Computed values

formula	space group	case	theory	shortest C-Si distance [Å]	shortest C-Ni distance [Å]	distance of C from the nearest ideal Si site [Å]
NiSi₂	Fm3̄m, no. 225	Cᵢ, most stable site, C next to 3 Si and 1 Ni	r2SCAN	1.78	1.91	1.33